Relaxed structures from a DFT study of SiHCl2 adsorbed on Si-terminated C54-TiSi2(111) precovered with 5.9 I per nm²

They can include metastable forms and reference structures, such as a clean host or a free molecule. Learned potentials proposed many of the starting structures, and made any amorphous part.

A slab (Cl2HI8Si49Ti24), relaxed in rev-vdW-DF2 with the first 30 atoms held:
84
Lattice="11.8869 0 0 -3.2621 11.4608 0 0 0 25" pbc="T T F"
Si 0.07 2.651 6
Si 6.014 2.651 6
Si 2.945 6.471 6
Si 8.889 6.471 6
Si -0.123 10.292 6
Si 5.82 10.292 6
Si 3.042 1.896 6.934
Si 8.986 1.896 6.934
Si -0.026 5.716 6.934
Si 5.917 5.716 6.934
Si 2.849 9.536 6.934
Si 8.792 9.536 6.934
Ti 5.072 0.384 7.256
Ti 11.016 0.384 7.256
Ti 2.004 4.204 7.256
Ti 7.947 4.204 7.256
Ti -1.065 8.024 7.256
Ti 4.879 8.024 7.256
Ti -0.968 3.448 8.19
Ti 4.975 3.448 8.19
Ti 1.907 7.269 8.19
Ti 7.85 7.269 8.19
Ti -1.162 11.089 8.19
Ti 4.782 11.089 8.19
Si 1.062 1.936 8.512
Si 7.005 1.936 8.512
Si 3.937 5.757 8.512
Si 9.88 5.757 8.512
Si 0.868 9.577 8.512
Si 6.812 9.577 8.512
Si 3.971 1.22 9.45
Si 9.909 1.207 9.434
Si 0.903 5.038 9.439
Si 6.861 5.033 9.44
Si -2.151 8.851 9.428
Si 3.767 8.862 9.428
Si 2.89 3.482 9.71
Si 8.876 3.451 9.724
Si -0.141 7.273 9.717
Si 5.752 7.29 9.707
Si 2.736 11.11 9.728
Si 8.624 11.102 9.702
Si 5.953 2.723 10.513
Si 8.829 6.533 10.506
Si -0.216 10.389 10.498
Si -0.048 2.675 10.584
Si 5.73 10.282 10.633
Si 2.875 6.498 10.655
Ti 7.942 1.134 11.117
Ti 1.988 1.189 11.148
Ti -1.072 4.951 11.119
Ti 4.914 4.981 11.076
Ti 1.752 8.786 11.077
Ti 7.791 8.779 11.064
Ti -1.147 8.052 11.947
Ti 10.878 0.317 11.981
Ti 4.976 0.43 11.966
Ti 1.948 4.236 11.974
Ti 7.912 4.197 11.982
Ti 4.797 8.035 11.981
Si 3.609 10.27 12.133
Si 3.942 2.717 12.168
Si 9.912 2.666 12.217
Si 0.816 6.479 12.17
Si 6.797 6.498 12.207
Si -2.225 10.337 12.185
Si 9.162 6.234 12.847
Si 0.12 10.068 12.842
Si 6.306 2.422 12.868
Si 0.301 2.481 13.103
Si 5.604 10.711 13.227
Si 2.812 7.03 13.259
I 3.329 4.006 14.507
I 6.048 7.534 14.575
I 8.602 10.922 14.614
I -1.639 7.525 14.797
I 1.034 11.422 14.828
I 7.481 3.626 14.873
Si -0.045 2.586 15.495
I 2.253 7.621 15.671
I 4.938 11.138 15.663
H 10.518 1.98 15.821
Cl -0.246 4.599 15.973
Cl 1.339 1.881 16.889

A slab (Cl2HI8Si49Ti24), relaxed in rev-vdW-DF2 with the first 30 atoms held:
84
Lattice="11.8869 0 0 -3.2621 11.4608 0 0 0 25" pbc="T T F"
Si 0.07 2.651 6
Si 6.014 2.651 6
Si 2.945 6.471 6
Si 8.889 6.471 6
Si -0.123 10.292 6
Si 5.82 10.292 6
Si 3.042 1.896 6.934
Si 8.986 1.896 6.934
Si -0.026 5.716 6.934
Si 5.917 5.716 6.934
Si 2.849 9.536 6.934
Si 8.792 9.536 6.934
Ti 5.072 0.384 7.256
Ti 11.016 0.384 7.256
Ti 2.004 4.204 7.256
Ti 7.947 4.204 7.256
Ti -1.065 8.024 7.256
Ti 4.879 8.024 7.256
Ti -0.968 3.448 8.19
Ti 4.975 3.448 8.19
Ti 1.907 7.269 8.19
Ti 7.85 7.269 8.19
Ti -1.162 11.089 8.19
Ti 4.782 11.089 8.19
Si 1.062 1.936 8.512
Si 7.005 1.936 8.512
Si 3.937 5.757 8.512
Si 9.88 5.757 8.512
Si 0.868 9.577 8.512
Si 6.812 9.577 8.512
Si 3.98 1.221 9.448
Si 9.918 1.22 9.446
Si 0.893 5.037 9.431
Si 6.849 5.025 9.429
Si 3.778 8.845 9.418
Si -2.161 8.85 9.448
Si 2.881 3.469 9.716
Si 8.869 3.453 9.718
Si -0.14 7.283 9.722
Si 5.753 7.278 9.715
Si 2.738 11.088 9.732
Si 8.647 11.125 9.68
Si 5.942 2.7 10.496
Si 8.761 6.546 10.502
Si -0.143 10.405 10.545
Si 2.87 6.458 10.632
Si 5.691 10.328 10.568
Si -0.001 2.696 10.68
Ti 7.935 1.139 11.116
Ti 2.002 1.157 11.107
Ti 4.925 4.949 11.094
Ti -1.134 4.985 11.068
Ti 1.826 8.769 11.097
Ti 7.71 8.818 11.133
Ti 10.962 0.398 11.901
Ti 5.026 0.368 11.987
Ti 1.93 4.248 11.981
Ti 7.861 4.21 11.95
Ti -1.156 8.029 11.97
Ti 4.762 7.973 11.991
Si -2.186 10.27 11.996
Si 0.757 6.455 12.129
Si 3.891 2.663 12.193
Si 9.856 2.652 12.188
Si 6.776 6.498 12.249
Si 3.763 10.312 12.22
Si 6.248 2.438 12.842
Si 9.129 6.227 12.848
Si 0.238 9.925 12.866
Si 6.067 10.103 13.032
Si 2.766 6.89 13.225
Si -0.112 3.422 13.287
I 0.908 0.532 14.083
I 3.231 3.785 14.565
I 5.829 7.294 14.692
I -1.803 7.58 14.824
I 1.223 11.275 14.828
I 7.489 3.505 14.857
H 9.687 0.955 15.285
Si 6.188 10.944 15.293
I 2.085 7.351 15.65
I -0.595 3.808 15.755
Cl 4.39 10.64 16.271
Cl 7.65 10.125 16.525

A slab (Cl2HI8Si49Ti24), relaxed in rev-vdW-DF2 with the first 30 atoms held:
84
Lattice="11.8869 0 0 -3.2621 11.4608 0 0 0 25" pbc="T T F"
Si 0.07 2.651 6
Si 6.014 2.651 6
Si 2.945 6.471 6
Si 8.889 6.471 6
Si -0.123 10.292 6
Si 5.82 10.292 6
Si 3.042 1.896 6.934
Si 8.986 1.896 6.934
Si -0.026 5.716 6.934
Si 5.917 5.716 6.934
Si 2.849 9.536 6.934
Si 8.792 9.536 6.934
Ti 5.072 0.384 7.256
Ti 11.016 0.384 7.256
Ti 2.004 4.204 7.256
Ti 7.947 4.204 7.256
Ti -1.065 8.024 7.256
Ti 4.879 8.024 7.256
Ti -0.968 3.448 8.19
Ti 4.975 3.448 8.19
Ti 1.907 7.269 8.19
Ti 7.85 7.269 8.19
Ti -1.162 11.089 8.19
Ti 4.782 11.089 8.19
Si 1.062 1.936 8.512
Si 7.005 1.936 8.512
Si 3.937 5.757 8.512
Si 9.88 5.757 8.512
Si 0.868 9.577 8.512
Si 6.812 9.577 8.512
Si 3.98 1.221 9.448
Si 9.918 1.221 9.445
Si 0.893 5.037 9.431
Si 6.849 5.025 9.43
Si 3.778 8.845 9.418
Si -2.161 8.851 9.448
Si 2.88 3.47 9.715
Si 8.869 3.453 9.718
Si -0.139 7.283 9.722
Si 5.754 7.278 9.715
Si 2.738 11.088 9.731
Si 8.647 11.124 9.681
Si 5.941 2.7 10.495
Si 8.762 6.546 10.502
Si -0.143 10.405 10.545
Si 2.87 6.458 10.632
Si 5.692 10.328 10.568
Si -0.002 2.696 10.677
Ti 7.935 1.139 11.115
Ti 2.003 1.158 11.105
Ti 4.925 4.949 11.094
Ti -1.132 4.984 11.069
Ti 1.827 8.769 11.097
Ti 7.711 8.818 11.133
Ti 10.963 0.399 11.904
Ti 5.026 0.368 11.986
Ti 1.93 4.247 11.98
Ti 7.86 4.209 11.95
Ti -1.156 8.029 11.97
Ti 4.763 7.973 11.991
Si -2.186 10.272 12
Si 0.757 6.456 12.129
Si 3.891 2.662 12.194
Si 9.854 2.652 12.188
Si 6.776 6.497 12.249
Si 3.764 10.313 12.221
Si 6.247 2.438 12.841
Si 9.129 6.227 12.848
Si 0.239 9.924 12.867
Si 6.068 10.1 13.031
Si 2.769 6.886 13.224
Si -0.108 3.409 13.283
I 0.896 0.517 14.1
I 3.229 3.782 14.566
I 5.83 7.293 14.692
I -1.801 7.579 14.825
I 1.222 11.274 14.828
I 7.488 3.502 14.857
H 9.694 0.951 15.287
Si 6.191 10.942 15.294
I 2.087 7.348 15.649
I -0.592 3.804 15.752
Cl 4.387 10.642 16.264
Cl 7.641 10.118 16.536

A slab (Cl2HI8Si49Ti24), relaxed in rev-vdW-DF2 with the first 30 atoms held:
84
Lattice="11.8869 0 0 -3.2621 11.4608 0 0 0 25" pbc="T T F"
Si 0.07 2.651 6
Si 6.014 2.651 6
Si 2.945 6.471 6
Si 8.889 6.471 6
Si -0.123 10.292 6
Si 5.82 10.292 6
Si 3.042 1.896 6.934
Si 8.986 1.896 6.934
Si -0.026 5.716 6.934
Si 5.917 5.716 6.934
Si 2.849 9.536 6.934
Si 8.792 9.536 6.934
Ti 5.072 0.384 7.256
Ti 11.016 0.384 7.256
Ti 2.004 4.204 7.256
Ti 7.947 4.204 7.256
Ti -1.065 8.024 7.256
Ti 4.879 8.024 7.256
Ti -0.968 3.448 8.19
Ti 4.975 3.448 8.19
Ti 1.907 7.269 8.19
Ti 7.85 7.269 8.19
Ti -1.162 11.089 8.19
Ti 4.782 11.089 8.19
Si 1.062 1.936 8.512
Si 7.005 1.936 8.512
Si 3.937 5.757 8.512
Si 9.88 5.757 8.512
Si 0.868 9.577 8.512
Si 6.812 9.577 8.512
Si 3.999 1.229 9.438
Si 9.901 1.222 9.435
Si 0.896 5.028 9.436
Si -2.153 8.857 9.442
Si 3.787 8.856 9.435
Si 6.83 5.039 9.454
Si 2.875 3.469 9.706
Si 8.868 3.473 9.737
Si -0.138 7.27 9.714
Si 5.766 7.307 9.714
Si 2.737 11.09 9.707
Si 8.626 11.111 9.705
Si 5.927 2.721 10.521
Si 8.796 6.536 10.473
Si -0.183 10.349 10.504
Si 2.858 6.471 10.594
Si -0.009 2.658 10.658
Si 5.748 10.319 10.659
Ti 2.033 1.138 11.051
Ti 7.9 1.163 11.129
Ti -1.096 4.963 11.102
Ti 1.81 8.757 11.108
Ti 7.791 8.797 11.101
Ti 4.889 4.979 11.168
Ti 4.977 0.395 11.91
Ti 10.939 0.386 11.977
Ti 1.893 4.177 11.994
Ti 7.885 4.235 12.003
Ti 4.797 8.042 11.959
Ti -1.103 8.055 11.951
Si 9.822 2.644 12.148
Si 3.859 2.645 12.176
Si 0.82 6.472 12.162
Si 6.793 6.524 12.201
Si -2.205 10.327 12.197
Si 3.694 10.308 12.159
Si 9.144 6.344 12.804
Si 0.164 10.047 12.849
Si 6.173 2.426 12.937
Si 2.96 6.661 13.163
Si -0.088 3.131 13.276
Si 5.691 10.851 13.254
I 6.253 7.903 14.51
I 2.938 3.36 14.625
I -2.923 11.378 14.559
Cl 8.158 4.127 14.709
I -1.477 7.437 14.825
I 1.347 11.182 14.816
Si 6.04 3.697 14.913
H 5.51 5.083 14.856
I 8.376 0.13 15.626
I 2.52 7.141 15.649
I -0.515 3.505 15.772
Cl 5.872 2.986 16.86

A slab (I8Si48Ti24), relaxed in rev-vdW-DF2 with the first 30 atoms held:
80
Lattice="11.8869 0 0 -3.2621 11.4608 0 0 0 25" pbc="T T F"
Si 0.07 2.651 6
Si 6.014 2.651 6
Si 2.945 6.471 6
Si 8.889 6.471 6
Si -0.123 10.292 6
Si 5.82 10.292 6
Si 3.042 1.896 6.934
Si 8.986 1.896 6.934
Si -0.026 5.716 6.934
Si 5.917 5.716 6.934
Si 2.849 9.536 6.934
Si 8.792 9.536 6.934
Ti 5.072 0.384 7.256
Ti 11.016 0.384 7.256
Ti 2.004 4.204 7.256
Ti 7.947 4.204 7.256
Ti -1.065 8.024 7.256
Ti 4.879 8.024 7.256
Ti -0.968 3.448 8.19
Ti 4.975 3.448 8.19
Ti 1.907 7.269 8.19
Ti 7.85 7.269 8.19
Ti -1.162 11.089 8.19
Ti 4.782 11.089 8.19
Si 1.062 1.936 8.512
Si 7.005 1.936 8.512
Si 3.937 5.757 8.512
Si 9.88 5.757 8.512
Si 0.868 9.577 8.512
Si 6.812 9.577 8.512
Si 3.979 1.211 9.442
Si 9.92 1.23 9.433
Si 0.895 5.041 9.429
Si 6.848 5.037 9.436
Si 3.773 8.846 9.441
Si -2.173 8.855 9.447
Si 2.877 3.476 9.71
Si 8.862 3.463 9.72
Si -0.144 7.282 9.725
Si 5.758 7.286 9.711
Si 2.724 11.089 9.726
Si 8.634 11.123 9.725
Si 5.932 2.718 10.494
Si 8.786 6.547 10.506
Si -0.22 10.341 10.495
Si 5.693 10.318 10.503
Si -0.003 2.671 10.638
Si 2.854 6.47 10.635
Ti 7.923 1.139 11.095
Ti 2.033 1.151 11.096
Ti -1.103 4.966 11.097
Ti 4.914 4.98 11.104
Ti 1.785 8.775 11.112
Ti 7.744 8.819 11.107
Ti 5.009 0.409 11.968
Ti 10.961 0.44 12.008
Ti 1.905 4.206 11.977
Ti 7.86 4.236 11.965
Ti 4.745 7.98 11.974
Ti -1.156 8.065 11.96
Si 9.814 2.671 12.143
Si 3.905 2.692 12.208
Si 0.777 6.471 12.154
Si 6.783 6.534 12.241
Si -2.238 10.346 12.233
Si 3.657 10.302 12.203
Si 6.26 2.446 12.836
Si 0.119 10.112 12.845
Si 5.95 10.237 12.845
Si 9.132 6.262 12.854
Si -0.043 3.099 13.241
Si 2.813 6.845 13.242
I 3.208 3.751 14.579
I -3.004 11.438 14.627
I 5.995 7.585 14.686
I -1.639 7.499 14.832
I 7.488 3.525 14.851
I 1.294 11.294 14.872
I -0.577 3.637 15.688
I 2.221 7.342 15.683
